Simulation summary

Within DFT (r2SCAN), cubic TiAgIn (331) (F-43m) (remark: may be polar) is found to have a surface energy σ of 1.0 J m⁻².